{"compound": "Ni7Ir3", "space_group": "C2/m", "method": "DFT-r2SCAN", "number of 3d electrons per nickel atom in filled states": 8.7, "centroid of the occupied Ni 3d PDOS (EF = 0) [eV]": -2.40, "number of 5d electrons per iridium atom in filled states": 8.1, "centroid of the occupied Ir 5d PDOS (EF = 0) [eV]": -3.52}
{"compound": "La3Pd7Cu2", "space_group": "R-3m", "method": "DFT-r2SCAN", "number of 3d electrons per copper atom in filled states": 9.7, "centroid of the occupied Cu 3d PDOS (EF = 0) [eV]": -2.78}
{"compound": "ScZrSb", "space_group": "I4/mmm", "method": "DFT-r2SCAN", "number of 5p electrons per antimony atom in filled states": 3.9, "centroid of the occupied Sb 5p PDOS (EF = 0) [eV]": -3.41}
{"compound": "Sc2(SO4)3", "space_group": "R-3c", "method": "DFT-r2SCAN", "number of 3d electrons per scandium atom in filled states": 1.1, "mean energy of the filled scandium 3d states measured from the valence band edge [eV]": -4.03, "number of 3p electrons per sulfur atom in filled states": 1.2, "mean energy of the filled sulfur 3p states measured from the valence band edge [eV]": -6.28, "number of 2p electrons per oxygen atom in filled states": 4.9, "mean energy of the filled oxygen 2p states measured from the valence band edge [eV]": -2.92}
{"compound": "Ba3Au3Ga", "space_group": "C2/m", "method": "DFT-r2SCAN", "number of 5p electrons per barium atom in filled states": 6.0, "centroid of the occupied Ba 5p PDOS (EF = 0) [eV]": -14.23, "number of 5d electrons per gold atom in filled states": 9.8, "centroid of the occupied Au 5d PDOS (EF = 0) [eV]": -4.63, "number of 4s electrons per gallium atom in filled states": 1.6, "centroid of the occupied Ga 4s PDOS (EF = 0) [eV]": -5.88}
{"compound": "La2IrAgIn", "space_group": "P2_1/m", "method": "DFT-r2SCAN", "number of 4d electrons per silver atom in filled states": 9.7, "centroid of the occupied Ag 4d PDOS (EF = 0) [eV]": -5.08, "number of 5s electrons per indium atom in filled states": 1.2, "centroid of the occupied In 5s PDOS (EF = 0) [eV]": -5.70, "number of 5p electrons per indium atom in filled states": 2.2, "centroid of the occupied In 5p PDOS (EF = 0) [eV]": -2.50}
{"compound": "Ni3PtCu", "space_group": "C2/m", "method": "DFT-r2SCAN", "number of 3d electrons per nickel atom in filled states": 8.8, "centroid of the occupied Ni 3d PDOS (EF = 0) [eV]": -1.90, "number of 5d electrons per platinum atom in filled states": 9.1, "centroid of the occupied Pt 5d PDOS (EF = 0) [eV]": -3.95, "number of 3d electrons per copper atom in filled states": 9.8, "centroid of the occupied Cu 3d PDOS (EF = 0) [eV]": -2.71}
{"compound": "Cs5TaO4F2", "space_group": "Amm2", "method": "r²SCAN+rVV10", "number of 5p electrons per cesium atom in filled states": 5.9, "mean energy of the filled cesium 5p states measured from the valence band edge [eV]": -6.75, "number of 5d electrons per tantalum atom in filled states": 2.6, "mean energy of the filled tantalum 5d states measured from the valence band edge [eV]": -2.09, "number of 2p electrons per oxygen atom in filled states": 5.0, "mean energy of the filled oxygen 2p states measured from the valence band edge [eV]": -1.12}
{"compound": "Rb2PbRhCl8", "space_group": "P-1", "method": "r²SCAN+rVV10", "number of 4p electrons per rubidium atom in filled states": 6.0, "mean energy of the filled rubidium 4p states measured from the valence band edge [eV]": -9.29, "number of 6s electrons per lead atom in filled states": 1.8, "mean energy of the filled lead 6s states measured from the valence band edge [eV]": -6.87, "number of 6p electrons per lead atom in filled states": 1.4, "number of 4d electrons per rhodium atom in filled states": 7.5}
{"compound": "LaNi2Bi2", "space_group": "P4/nmm", "method": "DFT-r2SCAN", "number of 6s electrons per bismuth atom in filled states": 1.7, "centroid of the occupied Bi 6s PDOS (EF = 0) [eV]": -11.52, "number of 6p electrons per bismuth atom in filled states": 3.5, "centroid of the occupied Bi 6p PDOS (EF = 0) [eV]": -3.50}
{"compound": "ScPtGaGe", "space_group": "Cmc2_1", "method": "DFT-r2SCAN", "number of 4p electrons per gallium atom in filled states": 2.4, "centroid of the occupied Ga 4p PDOS (EF = 0) [eV]": -4.29, "number of 4s electrons per germanium atom in filled states": 1.3, "centroid of the occupied Ge 4s PDOS (EF = 0) [eV]": -9.76, "number of 4p electrons per germanium atom in filled states": 2.9, "centroid of the occupied Ge 4p PDOS (EF = 0) [eV]": -4.41}
{"compound": "Ca2ZnSn", "space_group": "P2_1/m", "method": "DFT-r2SCAN", "number of 3d electrons per zinc atom in filled states": 10, "centroid of the occupied Zn 3d PDOS (EF = 0) [eV]": -7.30, "number of 5s electrons per tin atom in filled states": 1.7, "centroid of the occupied Sn 5s PDOS (EF = 0) [eV]": -7.13, "number of 5p electrons per tin atom in filled states": 4.4, "centroid of the occupied Sn 5p PDOS (EF = 0) [eV]": -1.66}
{"compound": "PuAl2", "space_group": "Fd-3m", "method": "DFT-r2SCAN", "number of 6d electrons per plutonium atom in filled states": 2.5, "centroid of the occupied Pu 6d PDOS (EF = 0) [eV]": -2.47, "number of 5f electrons per plutonium atom in filled states": 5.4, "centroid of the occupied Pu 5f PDOS (EF = 0) [eV]": -0.88, "number of 3p electrons per aluminum atom in filled states": 1.9, "centroid of the occupied Al 3p PDOS (EF = 0) [eV]": -3.01}
{"compound": "Ca2Co2SiC", "space_group": "Immm", "method": "DFT-r2SCAN", "number of 3d electrons per cobalt atom in filled states": 8.0, "centroid of the occupied Co 3d PDOS (EF = 0) [eV]": -1.81, "number of 3p electrons per silicon atom in filled states": 3.4, "centroid of the occupied Si 3p PDOS (EF = 0) [eV]": -2.99, "number of 2p electrons per carbon atom in filled states": 3.6, "centroid of the occupied C 2p PDOS (EF = 0) [eV]": -3.36}
{"compound": "Th2GeSe", "space_group": "R-3m", "method": "r²SCAN+rVV10", "number of 4p electrons per germanium atom in filled states": 2.9, "centroid of the occupied Ge 4p PDOS (EF = 0) [eV]": -2.11, "number of 4p electrons per selenium atom in filled states": 4.3, "centroid of the occupied Se 4p PDOS (EF = 0) [eV]": -4.84}
{"compound": "Mo2CuGa5", "space_group": "Cmmm", "method": "DFT-r2SCAN", "number of 4d electrons per molybdenum atom in filled states": 5.6, "centroid of the occupied Mo 4d PDOS (EF = 0) [eV]": -2.34, "number of 3d electrons per copper atom in filled states": 9.7, "centroid of the occupied Cu 3d PDOS (EF = 0) [eV]": -2.93, "number of 4s electrons per gallium atom in filled states": 1.0, "centroid of the occupied Ga 4s PDOS (EF = 0) [eV]": -7.20}
{"compound": "YbMn2Ge2", "space_group": "I4/mmm", "method": "DFT-r2SCAN", "number of 4s electrons per germanium atom in filled states": 1.3, "centroid of the occupied Ge 4s PDOS (EF = 0) [eV]": -9.33, "number of 4p electrons per germanium atom in filled states": 3.3, "centroid of the occupied Ge 4p PDOS (EF = 0) [eV]": -3.26}
{"compound": "Mg2Pd4CuSb", "space_group": "R-3m", "method": "DFT-r2SCAN", "number of 4d electrons per palladium atom in filled states": 9.6, "centroid of the occupied Pd 4d PDOS (EF = 0) [eV]": -3.18, "number of 3d electrons per copper atom in filled states": 9.8, "centroid of the occupied Cu 3d PDOS (EF = 0) [eV]": -2.18, "number of 5s electrons per antimony atom in filled states": 1.6, "centroid of the occupied Sb 5s PDOS (EF = 0) [eV]": -10.28}
{"compound": "Rb2NiMnS4", "space_group": "Fddd", "method": "r²SCAN+rVV10", "number of 3p electrons per sulfur atom in filled states": 4.8, "centroid of the occupied S 3p PDOS (EF = 0) [eV]": -2.91}
{"compound": "PdAu6In", "space_group": "P-6m2", "method": "DFT-r2SCAN", "number of 5p electrons per indium atom in filled states": 2.4, "centroid of the occupied In 5p PDOS (EF = 0) [eV]": -4.38}
{"compound": "AgNiF4", "space_group": "Cmmm", "method": "r²SCAN+U", "number of 4d electrons per silver atom in filled states": 9.3, "centroid of the occupied Ag 4d PDOS (EF = 0) [eV]": -2.66, "number of 3d electrons per nickel atom in filled states": 8.1, "centroid of the occupied Ni 3d PDOS (EF = 0) [eV]": -2.81, "number of 2p electrons per fluorine atom in filled states": 5.7, "centroid of the occupied F 2p PDOS (EF = 0) [eV]": -3.93}
{"compound": "YbC2", "space_group": "I4/mmm", "method": "DFT-r2SCAN", "number of 5d electrons per ytterbium atom in filled states": 1.6, "number of 4f electrons per ytterbium atom in filled states": 13.6, "centroid of the occupied Yb 4f PDOS (EF = 0) [eV]": -0.55, "number of 2p electrons per carbon atom in filled states": 3.0, "centroid of the occupied C 2p PDOS (EF = 0) [eV]": -4.54}
{"compound": "Hf3Ru3GeSi2", "space_group": "P-62m", "method": "DFT-r2SCAN", "number of 4p electrons per germanium atom in filled states": 2.8, "centroid of the occupied Ge 4p PDOS (EF = 0) [eV]": -4.28, "number of 3p electrons per silicon atom in filled states": 3.0, "centroid of the occupied Si 3p PDOS (EF = 0) [eV]": -3.67}
{"compound": "Sc5Pt6Sn", "space_group": "Immm", "method": "DFT-r2SCAN", "number of 5p electrons per tin atom in filled states": 3.0, "centroid of the occupied Sn 5p PDOS (EF = 0) [eV]": -3.91}
{"compound": "Ca2GdBiO6", "space_group": "R3", "method": "DFT-r2SCAN", "number of 5d electrons per gadolinium atom in filled states": 1.2, "mean energy of the filled gadolinium 5d states measured from the valence band edge [eV]": -2.03, "number of 4f electrons per gadolinium atom in filled states": 7.1, "mean energy of the filled gadolinium 4f states measured from the valence band edge [eV]": -1.78, "number of 6s electrons per bismuth atom in filled states": 1.0, "mean energy of the filled bismuth 6s states measured from the valence band edge [eV]": -8.14}
{"compound": "PdC10N2H8Br2Cl2", "space_group": "P-1", "method": "r²SCAN+rVV10", "number of 2p electrons per nitrogen atom in filled states": 3.5, "mean energy of the filled nitrogen 2p states measured from the valence band edge [eV]": -5.48, "number of 1s electrons per hydrogen atom in filled states": 0.7, "mean energy of the filled hydrogen 1s states measured from the valence band edge [eV]": -6.22, "number of 4d electrons per palladium atom in filled states": 8.7, "mean energy of the filled palladium 4d states measured from the valence band edge [eV]": -1.53}
{"compound": "Rb3KSb2O5", "space_group": "Cm", "method": "DFT-r2SCAN", "number of 5p electrons per antimony atom in filled states": 1.8, "mean energy of the filled antimony 5p states measured from the valence band edge [eV]": -2.78, "number of 2p electrons per oxygen atom in filled states": 5.1, "mean energy of the filled oxygen 2p states measured from the valence band edge [eV]": -1.75}
{"compound": "RbKUF6", "space_group": "P-31c", "method": "r²SCAN+U", "number of 5f electrons per uranium atom in filled states": 2.7, "mean energy of the filled uranium 5f states measured from the valence band edge [eV]": -1.28, "number of 2p electrons per fluorine atom in filled states": 5.5, "mean energy of the filled fluorine 2p states measured from the valence band edge [eV]": -4.85}
{"compound": "TlCl3", "space_group": "C2/m", "method": "r²SCAN+rVV10", "number of 6s electrons per thallium atom in filled states": 1.0, "mean energy of the filled thallium 6s states measured from the valence band edge [eV]": -5.38, "number of 6p electrons per thallium atom in filled states": 1.3, "number of 3p electrons per chlorine atom in filled states": 5.3, "mean energy of the filled chlorine 3p states measured from the valence band edge [eV]": -1.11}
{"compound": "K2MgHf2Te6", "space_group": "C2/m", "method": "r²SCAN+rVV10", "number of 3p electrons per potassium atom in filled states": 6.0, "mean energy of the filled potassium 3p states measured from the valence band edge [eV]": -14.43, "number of 5d electrons per hafnium atom in filled states": 2.7, "number of 5s electrons per tellurium atom in filled states": 1.8, "mean energy of the filled tellurium 5s states measured from the valence band edge [eV]": -10.78, "number of 5p electrons per tellurium atom in filled states": 4.8}
{"compound": "Y2CoIrB2N2", "space_group": "P-4m2", "method": "DFT-r2SCAN", "number of 4d electrons per yttrium atom in filled states": 1.6, "centroid of the occupied Y 4d PDOS (EF = 0) [eV]": -3.95, "number of 3d electrons per cobalt atom in filled states": 7.9, "centroid of the occupied Co 3d PDOS (EF = 0) [eV]": -1.70, "number of 5d electrons per iridium atom in filled states": 7.8, "centroid of the occupied Ir 5d PDOS (EF = 0) [eV]": -3.92}
{"compound": "ZrNiBN", "space_group": "P4/nmm", "method": "DFT-r2SCAN", "number of 2p electrons per nitrogen atom in filled states": 4.1, "centroid of the occupied N 2p PDOS (EF = 0) [eV]": -5.70}